moissanite-6H (silicon carbide), neutral carbon vacancy (site 1 of 3), 48-atom supercell, C-rich conditions by DFT-PBEsol -> formation enthalpy 3.97 eV
γ-zirconium monohydride, neutral hydrogen self-interstitial, 32-atom supercell, Zr-rich conditions by DFT-PBEsol -> formation enthalpy 0.11 eV
NaKCl2 (R-3m), neutral O interstitial, 28-atom cell, from the pure elements by SevenNet-l3i5 (machine-learned potential) -> formation enthalpy 1.12 eV
SnSi4C3Ge2 (P3m1), neutral Si-on-Ge antisite (3-fold site), 30-atom cell, from the pure elements by optB88-vdW (remark: doubtful: it includes the strain energy of another functional's geometry) -> formation enthalpy -0.34 eV
Al (Fm-3m), neutral N interstitial, 27-atom cell, from the pure elements by PET-OMAD-S (machine-learned potential) -> formation enthalpy -0.67 eV
TlAlSSe (R3m), neutral S vacancy, 28-atom cell, from the pure elements by DFT-PBEsol -> formation enthalpy 2.36 eV
wurtzite H4NF, neutral hydrogen vacancy (site 1 of 2), pure-element reservoirs, 36-atom supercell by DFT-r2SCAN -> formation enthalpy 3.04 eV
hafnium silicate (Cmmm), neutral silicon vacancy, pure-element reservoirs, 24-atom supercell by DFT-PBE -> formation enthalpy 11.58 eV